- NiAuSn2 [P-3m1, trigonal], (11-20)-oriented surface, 8.3 Å film: PBE work function φ 4.5 eV